| Compound | Symmetry | System | Theory | Remark | Result |
|---|---|---|---|---|---|
| adsorbed CO₂ on the silicon-terminated (210) surface of HfSi (indexed with b < c < a) | - | - | RPBE//rev-vdW-DF2 | the same calculation in rev-vdW-DF2 missed its lab check | Ead (negative = bound) -0.58 eV; formation energy E_f with respect to gaseous H₂O, CH₄ and H₂ 1.44 eV |
| 3C-GaP | - | nearest-neighbor N_P–V_Ga pair, charge -1, spin 1, about C3v symmetry, nucleus: P with 3 Ga at 2.34 to 2.36 Å, with the most spin, mean of 3 alike | PBEsol on HSE06 geometries | - | atomic spin population (Voronoi partitioning) 0.375 electrons |
| alpha-Al₂O₃ | R3̄c, rhombohedral | nearest-neighbor Zn_Al–V_O pair, charge 0, spin 1/2, about C1 symmetry, nucleus: O with 4 Al at 1.88 to 1.96 Å, 3.04 Å from the atom with the most spin | HSE06 | - | principal component of A(¹⁷O) with the smallest absolute value -18.9 MHz; intermediate-magnitude principal value of the ¹⁷O hyperfine tensor -19.0 MHz; ¹⁷O principal hyperfine coupling constant (largest in magnitude) -33.5 MHz; core-polarisation term of the isotropic ¹⁷O HFCC 3.44 MHz |
| ZrO₂, polar orthorhombic phase (Pca21) | - | (011) film, -1% biaxial strain, lowest-barrier unconstrained switching path found, 32 f.u. | HSE06 on r2SCAN+rVV10 geometries | not checked against measurements | ΔEsw (switching barrier) 36.2 meV per formula unit |
| monoclinic (P21/c) Hf0.75Zr0.25O2 with Ga on 6.25% of the cation sites and compensating vacancies on 1.56% of the O sites | - | stress-free, one quasi-random Hf23Zr7Ga2O63 cell | r2SCAN | not checked against measurements | energy relative to the polar orthorhombic Pca2_1 phase -55.5 meV per formula unit |
| gas-phase dissociative ionization e⁻ + AlMe(SMe) → AlMe + SMe⁺ (rearranged) + 2 e⁻ | - | - | PBE0-D3(BJ)//ωB97X-D3(BJ) | not checked against measurements | thermochemical threshold at 0 K 10.45 eV |
| wurtzite ZnS with Cd on 50% of the cation sites | - | stress-free, one quasi-random Zn24Cd24S48 cell, uniform polarization reversal through the layered hexagonal structure | r2SCAN+rVV10 | - | VTS per cation 43.21 Å³; transition-state c/a ratio 1.384; theoretical band-gap energy (at the transition state) 1.75 eV |
| β-Si₃N₄ | P6₃/m, hexagonal | nearest-neighbor Si_N–Ti_Si pair, charge +2, Cs symmetry, local vibrational mode: the highest of 2, mainly a stretch of N-Si | RPBE at r2SCAN's lattice | the ground state's spin is unsure; may lie within the host's longitudinal optical band | ω_harm 1131 cm^-1 |